Simulation summary

Formula, Symmetry, Functional, Remark, Result
In2Rh3Se2, "R-3m, No. 166", r2SCAN, -, formation energy per atom -0.52 eV per atom
Sn2KI5, "I4/mcm, No. 140", "r²SCAN+rVV10 with independent particles and HSE06's gap, where absorption reaches 1 per μm", "by direct transitions alone, 0.42 eV above the indirect gap", absorption onset (α = 1 μm⁻¹) 2.42 eV
ordered Ba0.5Sr0.5Se0.5S0.5, "R3m, No. 160", "a calculation of effective masses (r²SCAN on HSE06's structure, without spin-orbit coupling)", -, absolute VBM offset between spin channels 0.00 eV
Ba2OBr2, "Ibam, No. 72", r²SCAN+rVV10, -, crystallographic density D_x 4.83 g/cc; decomposition energy ΔE_d (compound minus competing phases) -29 meV per atom; cohesive energy E_c 4.80 eV per atom
Cu2KTe2, "I4/mmm, No. 139", r2SCAN, -, r2SCAN resistivity of a square wire of width 8 nm at 300 K 35.0 μΩ·cm
Hg3SiF6, P2/m, HSE06, -, calculated band gap 1.47 eV
half-Heusler SnAuSc, -, "r²SCAN+rVV10, averaged at 300 K", -, mean hole effective mass m_h* 0.50 m_0
TaO2I, "Cmcm, No. 63", vdW-DF-cx, -, calculated smallest direct gap 0.94 eV
NiZrSb, "P63mc, No. 186", r2SCAN, -, formation energy per atom -0.66 eV per atom
La2AsO4N3, "P-1, No. 2", r2SCAN, -, clamped-ion dielectric permittivity ε(∞) 3.54
sodium orthotantalate, "C2/m, No. 12", HSE06, -, volume per atom 14.5 Å^3/atom
GaMg2RbF6, "R3m, No. 160", r2SCAN, -, magnetic moment per atom 0.00 μB/atom